Calculated properties

When the reaction Ru(CH2CHCH2)2(cod)* + O* → Ru(CH2CHCH2)(CH2CHCH)(cod)* + OH* on Ru(0001) (cod: 1,5-cyclooctadiene) is calculated with rev-vdW-DF2 (remark: a lower path, on which other bonds change too, may exist), the C–H distance in the transition state, breaking bond is 1.48 angstrom, the forming H-O bond distance at the TS is 1.25 angstrom, the transition-state imaginary-mode wavenumber with immobile slab atoms, sign dropped is 1396 cm⁻¹, the Q_ads^TS (Bader, net) is -0.96 e and the ΔZPE‡ (forward) is -0.17 eV.